Computed values

formula	case	functional	result
gaseous PCl2(SMe)	name: dichloro(methanethiolato)phosphine	ωB97X-D3(BJ)	P–Cl distance (center to ligand) 2.058 Å; P–S distance 2.068 Å; ∠Cl–P–Cl 99 °; minimum Cl-P-S angle 102 °; max. bond angle Cl-P-S 103 °
gaseous PCl	-	PBE0-D3(BJ)	P-Cl bond length (central atom to ligand) 2.015 Å; IAO net atomic charge on the central phosphorus atom 0.17 e; Bader charge of the central P atom 0.58 e